Computed values

MoO(NH2)Cl(ads) on β-Mo2N(001) (Mo/N-term.) was studied in rev-vdW-DF2, where its N-H bond length within the adsorbate equals 1.02 Å and its Mo-O bond length within the adsorbate equals 1.82 Å.